Q: What does EAM (force field) give for TaMo7 (space group I4/mmm)?
A: The elastic stiffness constant C44 is 110.3 GPa, the Voigt-Reuss-Hill Poisson ratio ν_VRH is 0.304, the longitudinal acoustic velocity (polycrystalline average) is 6.090 km s⁻¹, the S-wave velocity of the polycrystalline material is 3.232 km s⁻¹ and the Debye temperature from elastic constants is 428.1 K.

Task: estimate the PET-OMat-S (machine-learned potential) result for IrCo3GeSi3 (space group R3).
Answer: elastic stiffness constant C44 84.57 GPa, Voigt-Reuss-Hill Poisson ratio ν_VRH 0.317, longitudinal acoustic velocity (polycrystalline average) 5.867 km s⁻¹, S-wave velocity of the polycrystalline material 3.037 km s⁻¹ and Debye temperature from elastic constants 442.0 K

Task: estimate the PET-OMat-S (machine-learned potential) result for Ta3MnRh4 (space group I4/mmm).
Answer: elastic stiffness constant C44 116.4 GPa, Voigt-Reuss-Hill Poisson ratio ν_VRH 0.313, longitudinal acoustic velocity (polycrystalline average) 4.911 km s⁻¹, S-wave velocity of the polycrystalline material 2.561 km s⁻¹ and Debye temperature from elastic constants 343.7 K

Task: estimate the EAM (force field) result for TiAgAl5 (space group P4/mmm).
Answer: elastic stiffness constant C44 33.55 GPa, Voigt-Reuss-Hill Poisson ratio ν_VRH 0.362, longitudinal acoustic velocity (polycrystalline average) 5.675 km s⁻¹, S-wave velocity of the polycrystalline material 2.636 km s⁻¹ and Debye temperature from elastic constants 334.3 K

Task: estimate the PBEsol result for Sr2AuP (space group Fm-3m).
Answer: elastic stiffness constant C44 24.23 GPa, Voigt-Reuss-Hill Poisson ratio ν_VRH 0.250, longitudinal acoustic velocity (polycrystalline average) 3.734 km s⁻¹, S-wave velocity of the polycrystalline material 2.156 km s⁻¹ and Debye temperature from elastic constants 242.5 K

Task: estimate the MACE-MPA-0 (machine-learned potential) result for In4Bi (space group P-3m1).
Answer: elastic stiffness constant C44 3.29 GPa, Voigt-Reuss-Hill Poisson ratio ν_VRH 0.444, longitudinal acoustic velocity (polycrystalline average) 2.191 km s⁻¹, S-wave velocity of the polycrystalline material 0.697 km s⁻¹ and Debye temperature from elastic constants 77.07 K

Q: What does MACE-MPA-0 (machine-learned potential) give for LaScPd2Ga2 (space group P-3m1)?
A: The elastic stiffness constant C44 is 16.16 GPa and the Voigt-Reuss-Hill Poisson ratio ν_VRH is 0.354.

Q: What does MACE-MPA-0 (machine-learned potential) give for Mn8B3C (space group P422)?
A: The elastic stiffness constant C44 is 163.6 GPa, the Voigt-Reuss-Hill Poisson ratio ν_VRH is 0.222, the longitudinal acoustic velocity (polycrystalline average) is 7.578 km s⁻¹, the S-wave velocity of the polycrystalline material is 4.529 km s⁻¹ and the Debye temperature from elastic constants is 727.4 K.

Q: What does SevenNet-l3i5 (machine-learned potential) give for Al4NiZn3 (space group P4/mmm)?
A: The elastic stiffness constant C44 is 3.65 GPa and the Voigt-Reuss-Hill Poisson ratio ν_VRH is 0.439.

Task: estimate the PET-OMat-S+D3(BJ) (machine-learned potential) result for MnZn3Te4 (space group P-42m).
Answer: elastic stiffness constant C44 23.69 GPa, Voigt-Reuss-Hill Poisson ratio ν_VRH 0.353, longitudinal acoustic velocity (polycrystalline average) 3.610 km s⁻¹, S-wave velocity of the polycrystalline material 1.722 km s⁻¹ and Debye temperature from elastic constants 188.4 K

Q: What does PET-OMAD-S (machine-learned potential) give for LiNbO3-type magnesium metastannate?
A: The elastic stiffness constant C44 is 92.72 GPa, the Voigt-Reuss-Hill Poisson ratio ν_VRH is 0.267, the longitudinal acoustic velocity (polycrystalline average) is 7.001 km s⁻¹, the S-wave velocity of the polycrystalline material is 3.948 km s⁻¹ and the Debye temperature from elastic constants is 584.3 K.

Q: What does SevenNet-0 (machine-learned potential) give for Ti5NbCN5 (space group P3m1)?
A: The elastic stiffness constant C44 is 177.7 GPa, the Voigt-Reuss-Hill Poisson ratio ν_VRH is 0.302, the longitudinal acoustic velocity (polycrystalline average) is 8.857 km s⁻¹, the S-wave velocity of the polycrystalline material is 4.719 km s⁻¹ and the Debye temperature from elastic constants is 730.0 K.

Task: estimate the PET-MAD-S 1.6 (machine-learned potential) result for GaAl2As2Sb (space group P3m1).
Answer: elastic stiffness constant C44 32.13 GPa, Voigt-Reuss-Hill Poisson ratio ν_VRH 0.255, Vickers hardness predicted by an empirical model 5.291 GPa, longitudinal acoustic velocity (polycrystalline average) 4.934 km s⁻¹, S-wave velocity of the polycrystalline material 2.830 km s⁻¹ and Debye temperature from elastic constants 320.1 K

Task: estimate the PET-OMat-S (machine-learned potential) result for Cd3MgS3Se (space group R3m).
Answer: elastic stiffness constant C44 15.14 GPa, Voigt-Reuss-Hill Poisson ratio ν_VRH 0.347, longitudinal acoustic velocity (polycrystalline average) 4.192 km s⁻¹, S-wave velocity of the polycrystalline material 2.030 km s⁻¹ and Debye temperature from elastic constants 228.5 K

Task: estimate the PET-OMAD-S (machine-learned potential) result for In5Al2P4As3 (space group R3m).
Answer: elastic stiffness constant C44 25.73 GPa, Voigt-Reuss-Hill Poisson ratio ν_VRH 0.295, Vickers hardness predicted by an empirical model 4.523 GPa, longitudinal acoustic velocity (polycrystalline average) 4.715 km s⁻¹, S-wave velocity of the polycrystalline material 2.545 km s⁻¹ and Debye temperature from elastic constants 289.0 K

Q: What does SevenNet-l3i5 (machine-learned potential) give for Li2CaOTe (space group P4/mmm)?
A: The elastic stiffness constant C44 is 31.29 GPa, the Voigt-Reuss-Hill Poisson ratio ν_VRH is 0.253, the longitudinal acoustic velocity (polycrystalline average) is 5.012 km s⁻¹, the S-wave velocity of the polycrystalline material is 2.881 km s⁻¹ and the Debye temperature from elastic constants is 364.3 K.